compound	symmetry	case	method	theoretical smallest direct gap [eV]
C₆H₈Al₂O₄	P-1	at 3 GPa	HSE06+D3(BJ)	4.256
AsInPbCl₆	P312	-	DFT-HSE06	2.903